AgNi2SbTe2 in P6_3/mmc, no. 194 by DFT-r2SCAN => enthalpy of formation -0.2 eV per atom
Cs5B2C4 in C222_1, no. 20 by DFT-HSE06 => calculated E_gap 0.0 eV
BaO in P6_3/mmc, no. 194 by DFT-r2SCAN => calculated E_gap 2.5 eV; vs measured: BaO (NaCl structure, Fm-3m): band gap 3.98 eV (2 K, direct, at X)
KAgZnSiO4 in Pc by DFT-HSE06 => calculated E_gap 3.3 eV
layered monoclinic GeS2 by DFT-HSE06 => calculated E_gap 3.5 eV; vs measured: GeS2 (phase not stated): band gap 3.4 eV
CaLa2Sb2 in P4/mbm, no. 127 by r2SCAN+rVV10 => volume 32 Å³ per atom
Bi2Mo5O18 in C2, no. 5 by r2SCAN+rVV10 => mass per unit volume 5.09 g/cm³, energy relative to competing phases 83 meV per atom, E_coh per atom 5.34 eV per atom
Cs20RhAs3S16F8 in Amm2, no. 38 by HSEsol => calculated E_gap 1.9 eV
LiAl2O2N in Cmc2_1, no. 36 by r2SCAN+rVV10 => shear modulus 77 GPa, tensile modulus 193 GPa
NiPtSi2 in P2_1/m, no. 11, (001) slab, spin polarization neglected by DFT-r2SCAN => surface energy σ 1.6 J m⁻²
VGa2Al in I-4m2, no. 119 by DFT-HSE06 => calculated E_gap 0.0 eV
Mg3SeS2 in Immm, no. 71 by a fit to the RPA's screening (on r2SCAN's bands) => screening wavenumber 1.27 Å⁻¹